Calculated properties

Crystal, Symmetry, Case, Method, Remark, Result
Cd2SeTe, P3m1, "Mg-for-Cd substitution (Mg_Cd) (next to 1 Se and 3 Te), 1 out of 16", MACE-MPA-0+D3(BJ) (machine-learned potential), -, substitution energy -1.01 eV
Al2BiSbO8, Cmmm, "(100) surface, 9.6 Å film", r2SCAN+rVV10, doubtful: it includes the strain energy of another functional's geometry, surface energy 2.23 J/m2
V6IrNi intermetallic, Pm-3, "Ru-for-Ir substitution (Ru_Ir), 1 out of 4", r2SCAN, -, density of states within about 0.4 eV of the Fermi level 0.931 states/eV per atom
SrCuAuSn2, P1, -, r2SCAN, -, density of states within about 0.4 eV of the Fermi level 0.368 states/eV per atom; energy of mixing from SrCu2Sn2 and SrAu2Sn2 in the C2/m structure 1.125 meV/atom
silver gold mercury sulfide AgAuHg2S2, P-1, -, MACE-MPA-0 (machine-learned potential), -, shear modulus (Hill average) 5.06 GPa; Young's modulus (Hill average) 14.01 GPa; Poisson's ratio (Hill average) 0.385; longitudinal speed of sound in a polycrystal 1.827 km/s; transverse speed of sound in a polycrystal 0.790 km/s; elastic Debye temperature 89.35 K
half-Heusler NbIrGe, F-43m, "neutral Ge-site vacancy (V_Ge), supercell size: 48 atoms", HSE06, -, calculated widest gap near the Fermi level 0.415 eV; net spin moment of the cell 2 μB; largest spin moment on one atom 0.155 μB
LaInPo2, Amm2, -, HSE06, -, calculated widest gap near the Fermi level 0.360 eV; calculated gap between filled and empty levels 0.360 eV
IrSbP, P21/c, "(001) surface, 5.8 Å film", r2SCAN, -, mean distance to the nearest neighbour 2.360 Å; distance between the film's outermost nuclei 4.028 Å; shortest distance between two atoms 2.233 Å
HfSn3S7Se, R3m, "neutral S-site vacancy (V_S) (site 1 of 3), 24-site supercell, all Δμ = 0 relative to the elemental phases", optB86b-vdW, doubtful: it includes the strain energy of another functional's geometry, defect formation energy 1.58 eV
Hf3Zr2S5Se5, Cm, "atomically thin sheet, layer number N = 1", rev-vdW-DF2, doubtful, mean electron mass 0.37 m_e
Ag2Cu intermetallic, P3m1, "In-for-Ag substitution (In_Ag) (site 6 of 6), 1 out of 24", r2SCAN, -, substitution energy -0.17 eV
IrPt2PdSi4, Pm, -, PET-MAD-S 1.6 (machine-learned potential), -, shear modulus (Hill average) 83.21 GPa; Young's modulus (Hill average) 214.7 GPa; Poisson's ratio (Hill average) 0.290
scandium tantalum niobium oxide Sc2TaNbO8, Immm, "N-for-O substitution (N_O) (next to 2 Sc and 1 Ta), 12.5% N doping", r2SCAN, doubtful, largest spin moment on one atom 0.553 μB
zirconium molybdenum germanide ZrMoGe, Pnma, "(001) surface, 12.4 Å thick layer", vdW-DF2, -, density of states within about 0.2 eV of the Fermi level 0.609 states/eV per atom
silver cadmium aluminum oxide AgCd2AlO4, I-42m, -, r2SCAN+rVV10, -, energy of formation -1.65 eV/atom
chalcopyrite cadmium tin diarsenide, -, -, TPSS, -, calculated gap between filled and empty levels 0.000 eV
magnesium mercury zinc telluride Mg2Hg3Zn2Te7, P1, "Ga-for-Zn substitution (Ga_Zn) (site 1 of 2), 1 out of 4", PBEsol, -, substitution energy 0.76 eV
barium iron bismuth oxide Ba3FeBi2O9, P-3m1, "neutral O-site vacancy (V_O) (next to 1 Fe), supercell size: 30 atoms", PBEsol, -, density of states within about 0.4 eV of the Fermi level 0.185 states/eV per atom; spin polarisation near the Fermi level -33.80 %; net spin moment of the cell 6.056 μB; largest spin moment on one atom 2.498 μB
ZrAsS, Immm, "(100) surface, 3.6 Å film", HSE06, -, ionization energy 4.10 eV
hexagonal tungstia, P6/mmm, "Ti-for-W substitution (Ti_W), 16.7% Ti doping", N12, -, net spin moment of the cell 0.000 μB; largest spin moment on one atom 0.000 μB
Ba2HgPSb, P21/m, -, LDA, -, calculated band gap 0.20 eV
SrHOI, Pnma, "(010) surface, 6.3 Å film", HSE12+SOC, doubtful: it includes the strain energy of another functional's geometry, surface energy 0.46 J/m2
Ta3Ni intermetallic, Pm-3n, "neutral Ni-site vacancy (V_Ni), 32-atom simulation cell, Ni-rich chemical potentials", LDA, doubtful: it includes the strain energy of another functional's geometry, defect formation energy 3.73 eV
Ta4Nb4Mo intermetallic, I4/mmm, -, HSE12, -, calculated band gap 0.00 eV
MgLaIrGe2, I-4m2, "(100) surface, 6.2 Å film", PBEsol, -, density of states within about 0.2 eV of the Fermi level 0.752 states/eV per atom
In2Ga4Te5Se, -, "I-for-Te substitution (I_Te) (site 3 of 5) in a sheet, 1 out of 15", TASK, doubtful, work function 3.14 eV
Zr3Co4Ge2Si2, Immm, "neutral Zr vacancy (12-fold site), 33-atom cell, from the pure elements", LDA, doubtful: it includes the strain energy of another functional's geometry, defect formation energy 4.76 eV
Zn6S5Te, R3, "Cl-for-S substitution (Cl_S) (site 3 of 3), 1 out of 20", HSE06, -, substitution energy 1.95 eV
RuO2, Pa-3, "Si substituting for O, 12.5% Si", HSE06, -, density of states within about 0.4 eV of the Fermi level 0.395 states/eV per atom
Gd4PdGa12 intermetallic, Im-3m, "Si-for-Ga substitution (Si_Ga) (9-fold site), 1 out of 24", BEEF-vdW, -, density of states within about 0.4 eV of the Fermi level 0.424 states/eV per atom; largest spin moment on one atom 6.745 μB
lanthanum ruthenium silicide LaRuSi2, P21/m, "Y-for-La substitution (Y_La), 1 out of 8", r2SCAN+SOC, -, density of states within about 0.4 eV of the Fermi level 0.388 states/eV per atom
In4PAsBi2, Amm2, -, PBEsol, -, energy of formation -0.01 eV/atom